First-principles data

With HSE06+D3(BJ), we obtain for ThCdBr6 in C2/m, #12 (remark: doubtful) a hole mass (harmonic mean over directions) of 1.068 m_e.
Calculations on VNaOBr3Cl in P1, #1 with PBEsol yield a computed band gap of 0.5 eV.